{"compound": "intermetallic Ti2Cu", "space_group": "#139", "method": "r2SCAN", "reflectance (λ = 450 nm) [%]": 57, "reflectance (λ = 550 nm) [%]": 63, "reflectance (λ = 633 nm) [%]": 61, "reflectance (λ = 650 nm) [%]": 61}
{"compound": "intermetallic NbPd9In2", "space_group": "#123", "method": "r2SCAN", "Bader partial charge averaged over Nb sites [e]": 1.55, "Bader partial charge averaged over Pd sites [e]": -0.35, "Bader partial charge averaged over In sites [e]": 0.82}